Calculated properties

Within DFT (r2SCAN), HfPtCu (I4mm) is found to have an imaginary part of the dielectric constant due to interband transitions at 0.5 eV of 0.20, an imaginary part of the dielectric constant due to interband transitions at 0.75 eV of 2.7, an imaginary part of the dielectric constant due to interband transitions at 1 eV of 5.5, an imaginary part of the dielectric constant due to interband transitions at 1.25 eV of 12, an imaginary part of the dielectric constant due to interband transitions at 1.5 eV of 18 and an imaginary part of the dielectric constant due to interband transitions at 2 eV of 13.
Within DFT (r2SCAN), cubic Y4Ga6Al7 (#229) is found to have an imaginary part of the dielectric constant due to interband transitions at 3 eV of 14 and an imaginary part of the dielectric constant due to interband transitions at 5 eV of 6.8.
tetragonal Sr2MgIn8 (#123) was studied in DFT (r2SCAN), where its imaginary part of the dielectric constant due to interband transitions at 0.5 eV equals 133, its imaginary part of the dielectric constant due to interband transitions at 0.75 eV equals 76, its imaginary part of the dielectric constant due to interband transitions at 1 eV equals 56, its imaginary part of the dielectric constant due to interband transitions at 1.25 eV equals 40, its imaginary part of the dielectric constant due to interband transitions at 1.5 eV equals 26 and its imaginary part of the dielectric constant due to interband transitions at 2 eV equals 14.
orthorhombic Ca3Ga4 (#71) was studied in DFT (r2SCAN), where its imaginary part of the dielectric constant due to interband transitions at 0.5 eV equals 17, its imaginary part of the dielectric constant due to interband transitions at 0.75 eV equals 19, its imaginary part of the dielectric constant due to interband transitions at 1 eV equals 18, its imaginary part of the dielectric constant due to interband transitions at 1.25 eV equals 17, its imaginary part of the dielectric constant due to interband transitions at 1.5 eV equals 20 and its imaginary part of the dielectric constant due to interband transitions at 2 eV equals 20.